Simulation summary

Formula & Space group & System & Theory & Remark & Result \\
\hline
Ti2RuAu & P4/mmm & (110) surface, 4.3 Å film & r2SCAN meta-GGA & - & near-Fermi-level density of states (DOS, window half-width ≈ 0.2 eV) 1.058 states/eV per atom \\
CaGa$_2$O$_4$ & Fd$\bar{3}$m & neutral gallium vacancy (V$_{Ga}$), 28-atom cell, μ$_i$ = μ$_i$(pure element) & GGA-PBEsol & - & E$_{form}$ 8.96 eV \\
orthorhombic Ti$_3$Sn & - & (110) surface plane, film 10.0 angstroms in thickness & GGA-PBEsol & - & surface formation energy 1.74 J/m^2 \\
Y2IrPt3Al4 & P-4m2 & neutral Pt-on-Ir antisite, 40-atom cell, from the pure elements & r2SCAN+SOC & doubtful: it includes the strain energy of another functional's geometry & E$_{form}$ -0.36 eV \\
As$_4$O$_2$SeS$_3$ & Cm & - & SOGGA & - & conduction-band effective mass 0.52 mₑ \\
Cd$_3$HgSe$_4$ & Pmn2$_1$ & (110) surface plane, film 11.3 angstroms in thickness & r2SCAN+SOC & doubtful: it includes the strain energy of another functional's geometry & surface formation energy 0.27 J/m^2 \\
Lu2MoO6 & I-42m & - & mBEEF & doubtful & harmonic average of the effective mass of holes over crystal directions 2.013 mₑ \\
Y$_2$H$_2$ClI$_3$ & P3m1 & neutral interstitial hydrogen (H$_{i}$), calculated in a cell of 32 atoms & HSEsol & - & calculated widest DOS gap near the Fermi level E$_F$ 2.408 eV; calculated energy gap between occupied and unoccupied states 1.027 eV; total spin magnetic moment of the cell 1 μ_B; largest local spin magnetic moment μ$_{spin}$ 0.090 μ_B \\
Na$_2$PtS$_2$ & Cmc2$_1$ & chlorine at the sulfur position (Cl$_{S}$) (7-fold site), substituted fraction x = 1/12 & r2SCAN meta-GGA & - & substitutional energy 0.72 eV \\
CoAuIn$_3$ & P3m1 & - & r2SCAN meta-GGA & - & a 4.517 Å; c 5.527 Å; crystallographic density D$_x$ 10.21 g cm⁻³; average nearest-neighbour interatomic distance 2.701 Å; smallest interatomic separation 2.649 Å \\
B$_5$P$_2$AsBiSb & P1 & - & HLE16 & - & average high-frequency dielectric constant 10.78; static refractive index n(0) averaged over directions 3.284 \\
Ru$_2$Co$_3$Ni$_2$ & Cm & (010) surface plane, film 8.9 angstroms in thickness & r2SCAN meta-GGA & doubtful & work function Φ 4.61 eV \\